{"compound": "Si diffusion along the Σ7 (321)[-111] symmetric tilt grain boundary in bcc W", "method": "r2SCAN meta-GGA", "remark": "this method missed its lab check", "migration energy of the Si–vacancy pair on W sites along [-111] [eV]": 2.04, "migration energy of the Si–vacancy pair on W sites along [1-45] [eV]": 3.11, "barrier to silicon migration by an interstitial or interstitialcy mechanism along [-111] [eV]": 0.42, "barrier to silicon migration by an interstitial or interstitialcy mechanism along [1-45] [eV]": 4.35}